{"compound": "La4Pd3Cu (111) surface", "space_group": "Pmm2", "method": "DFT-LDA", "surface formation energy [J/m^2]": 0.99}
{"compound": "Au2CdSn (011) surface", "space_group": "P2_1/m", "method": "r²SCAN", "surface formation energy [J/m^2]": 0.64}
{"compound": "Sc5Te2", "space_group": "Cmcm", "system": "(151) surface", "method": "GGA-PBEsol", "surface formation energy [J/m^2]": 1.05}
{"compound": "Ag2TiO3 (silver metatitanate)", "space_group": "C2/c", "system": "(110) face", "method": "r²SCAN", "surface formation energy [J/m^2]": 0.74}
{"compound": "Mg4Mn5Te3O18 (10-2) surface", "space_group": "P-1", "method": "r²SCAN", "surface formation energy [J/m^2]": 1.12}
{"compound": "Gd3Zn11 (013) surface", "space_group": "Immm", "method": "r²SCAN", "surface formation energy [J/m^2]": 1.26}
{"compound": "MgTi3C", "space_group": "Pm-3m", "system": "(100) surface", "method": "r²SCAN", "surface formation energy [J/m^2]": 1.93}
{"compound": "LaRuGe3 (213) surface", "space_group": "I4mm", "method": "r²SCAN", "surface formation energy [J/m^2]": 1.29}
{"compound": "Ag16Cu8RuO4(PO4)7 (100) surface", "space_group": "P1", "method": "r²SCAN", "remark": "may be polar", "surface formation energy [J/m^2]": 0.52}
{"compound": "Ti2TcOs (331) surface", "space_group": "Fm-3m", "method": "r2SCAN+rVV10", "surface formation energy [J/m^2]": 3.44}
{"compound": "Ba3Au2 (0001) surface", "space_group": "R-3", "method": "r²SCAN", "surface formation energy [J/m^2]": 0.43}
{"compound": "Ba5In2O2", "space_group": "C2/m", "system": "(110) surface", "method": "r2SCAN+rVV10", "surface formation energy [J/m^2]": 0.51}
{"compound": "PrAg2Al3 (10-10) surface", "space_group": "P6/mmm", "method": "r²SCAN", "surface formation energy [J/m^2]": 1.10}
{"compound": "Zr4IrCu (110) surface", "space_group": "I422", "method": "r²SCAN", "surface formation energy [J/m^2]": 1.94}
{"compound": "Ta6ReAu (001) surface", "space_group": "P4/mmm", "method": "r2SCAN+rVV10", "surface formation energy [J/m^2]": 2.30}
{"compound": "Ti3GaC2 MAX phase (20-21) surface", "method": "GGA-PBEsol", "surface formation energy [J/m^2]": 2.35}
{"compound": "ordered KTe0.5Se1.5 (101) surface", "space_group": "P2_1/c", "method": "r2SCAN+rVV10", "surface formation energy [J/m^2]": 0.23}
{"compound": "Mn3SnN antiperovskite (310) surface", "method": "r²SCAN", "surface formation energy [J/m^2]": 1.04}
{"compound": "Al4SnO7 (101) surface", "space_group": "Pmn2_1", "method": "r²SCAN", "remark": "perhaps lowered by a distortion", "surface formation energy [J/m^2]": 1.20}
{"compound": "inverse spinel NiFe2O4", "space_group": "Imma", "system": "(110) surface", "method": "r2SCAN+U", "remark": "may be polar", "surface formation energy [J/m^2]": 1.60}
{"compound": "CuAu II (001) surface", "method": "r²SCAN", "surface formation energy [J/m^2]": 1.26}
{"compound": "Sb5Se8 (211) surface", "space_group": "F-43m", "method": "r2SCAN+rVV10", "surface formation energy [J/m^2]": 0.23}
{"compound": "Mg2NiGe2 (001) surface", "space_group": "C2/m", "system": "spin polarization neglected", "method": "r²SCAN", "surface formation energy [J/m^2]": 0.87}
{"compound": "LuAgGe (30-31) surface", "space_group": "P-62m", "method": "r²SCAN", "surface formation energy [J/m^2]": 1.40}